1. CdGaAlTe4 (space group I-4, No. 82): r2SCAN, of the electrons alone, at long wavelengths optical birefringence 0.008, refractive index 2.828
2. Lu3BC3 (space group Cmcm, No. 63): r2SCAN+rVV10 magnetization M 0.00 Bohr magnetons per atom
3. Na3Li2Bi4 (space group I4/mmm, No. 139), wavelength: 633, thickness: 10: PBE, for the best-conducting or the mean polarisation lowest plasmon excitation energy (polarization-averaged or polarized along the best-conducting direction) 4.75 eV
4. AsBrCl4 (space group F-43m, No. 216): rev-vdW-DF2 calculated bandgap 0.00 eV
5. BaLa2ZnO5 (space group I4/mcm, No. 140): r2SCAN, quasi-harmonic to first order mean linear thermal expansion coefficient at 300 K from r2SCAN 13.8 ppm/K, linear thermal expansivity α averaged from 300 K to 1000 K using the r2SCAN meta-GGA 14.8 ppm/K, r2SCAN Grüneisen parameter γ at 300 K 2.05, r2SCAN thermal pressure coefficient at 300 K 4.78 MPa/K
6. YC4 (space group Cmcm): anisotropic Eliashberg theory in r2SCAN superconducting transition temperature from anisotropic Eliashberg theory with the r2SCAN functional 0.5 K
7. montroydite (HgO): r²SCAN electron density-of-states effective mass 2.61 m0, lightest principal electron mass 0.59 m0, m*_e along the heaviest axis 3.67 m0, energy separation to the next conduction band at the CBM 1.72 eV, valence-band DOS effective mass 4.77 m0, lowest hole effective mass in any crystal direction 0.78 m0
8. SrPd2Tl2 (space group I4/mmm, No. 139): r²SCAN calculated bandgap 0.00 eV